Simulation summary

Compound & Symmetry & System & Method & Result \\
\hline
Sr₄HfCoO₈ & #65 & neutral oxygen vacancy (V_{O}) (next to 1 Hf), simulation box of 28 atoms & r²SCAN & greatest distance moved by any host atom 0.339 Å \\
HfSnS₄ & #15 & 2D form, 2 ML & WC & electron band mass 0.45 m₀ \\